crystal  symmetry  case  theory  remark  result
SnGeS4  I-4  1 + 1 superlattice  DFT (PBEsol)  -  V/N 25.4 Å^3/atom
IrGe  P63/mmc, hexagonal  -  DFT-LDA  -  electronic density of states near the Fermi level (within about 0.4 eV) 0.367 states/eV per atom
Cs2NiRhS4  P2/m, monoclinic  SL with (m, n) = (3, 3)  r2SCAN+rVV10  -  calculated E_gap 0.00 eV
Nb2IrPtSi2  P21/c, monoclinic  SL with (m, n) = (2, 2)  DFT (r2SCAN)  -  electronic density of states near the Fermi level (within about 0.4 eV) 0.432 states/eV per atom
YbPdPtPb  P4/mmm  1 + 1 superlattice  DFT (r2SCAN)  doubtful: two programs disagree under PBEsol  V/N 19.6 Å^3/atom
SnPbO2  P21/m, monoclinic  SL with (m, n) = (4, 4)  r2SCAN+D3(BJ)  -  ρ 7.973 g/cm3; nearest-neighbor distance averaged over all atoms 2.232 Å; cell length a 4.909 Å; lattice constant b 3.877 Å; c 15.67 Å; lattice angle β of the conventional cell 90.50 degrees
NaAgCdSeS  P3m1, trigonal  SL with (m, n) = (1, 1)  AM05  -  formation enthalpy -0.59 eV/atom
K6OSeS  P-3m1, trigonal  SL with (m, n) = (2, 2)  DFT (r2SCAN)  -  ρ 2.415 g/cm3; nearest-neighbor distance averaged over all atoms 2.729 Å; cell length a 7.298 Å; c 10.78 Å; mean Se–neighbor distance (12 nearest neighbors) 3.512 Å; mean S–neighbor distance (12 nearest neighbors) 3.483 Å
Ti2Ta2Ru2Co3Ni3  R3m, rhombohedral  SL with (m, n) = (1, 1)  HSEsol  -  electronic density of states near the Fermi level (within about 0.4 eV) 0.758 states/eV per atom
Mg2SnGeO6  Amm2, orthorhombic  SL with (m, n) = (2, 2)  DFT (r2SCAN)  doubtful  harmonic average of the effective mass of holes over crystal directions 2.099 m_0
SiGeS2Se2  C2/m  1 + 1 superlattice  rev-vdW-DF2  -  harmonic average of the effective mass of holes over crystal directions 1.356 m_0
CaRu2SiGe  I4mm  -  DFT (PBEsol)  -  V/N 17.1 Å^3/atom
YbNiPtAs2  P4/mmm, tetragonal  SL with (m, n) = (2, 2)  DFT (r2SCAN)  -  ρ 10.95 g/cm3; nearest-neighbor distance averaged over all atoms 2.578 Å; cell length a 4.164 Å; c 20.17 Å; mean Ni–neighbor distance (4 nearest neighbors) 2.354 Å; mean Pt–neighbor distance (4 nearest neighbors) 2.520 Å
AuRhS2  P2/c, monoclinic  -  optPBE-vdW  doubtful: it includes the strain energy of another functional's geometry  formation enthalpy -0.40 eV/atom
Sc2Fe2CoAl  C2/m, monoclinic  -  rMS-RPBEl  doubtful: it includes the strain energy of another functional's geometry  formation enthalpy -0.33 eV/atom
1T-PtSe2  P-3m1  -  rev-vdW-DF2  -  bulk modulus K 59 GPa